Calculated properties

r²SCAN gives a Sn_{Hf}-Va_{O} pair in monoclinic hafnia (charge state +2, at the O site coordinated by 3 Hf at 2.04–2.14 Å) a mean Bader charge on 2 O atoms at 3.5 Å from the defect centre of -1.31 e, a Bader partial charge q on one oxygen atom lying 3.7 Å from the defect center of -1.35 e and a Bader partial charge q on one oxygen atom lying 5.1 Å from the defect center of -1.32 e. r2SCAN on r2SCAN+rVV10 geometries predicts that a surface O atom (bonded to Si, and to Zr of the adsorbate; 0.6 Å below the adsorbate-free surface's top heavy atom) beside reacted Zr(NEtMe)4 (split into C9H24N3Zr (on O and Si) and C3H8N (on Si)) on amorphous SiO2 after drying, with 1.4 free OH/nm² and exposed, strained Si centers (0.69 nm⁻² coverage) (remark: one small patch, and a learned potential made the glass; the surface is metastable, as it has a lower form; other products may be lower) has a ground-state q_Bader(O) of -1.47 e and a Bader charge of O with the core hole (hole charge included) of -0.85 e. r²SCAN gives a Mg_{Al}-Va_{O} pair in corundum (aluminum oxide) (defect charge of +1) a Bader partial charge q on one oxygen atom lying 4.5 Å from the defect center of -1.67 e.